DFT results

| compound | case | theory | remark | solute segregation energy at the as-cleaved fracture surface, no redistribution to more stable sites, relative to a substitutional site in bulk Mo (negative means attraction to the surface) [eV] |
|---|---|---|---|---|
| Zn at the Σ13 (510)[001] symmetric tilt grain boundary in bcc Mo | one solute atom per 0.76 nm² | r²SCAN | not checked against measurements | -1.77 |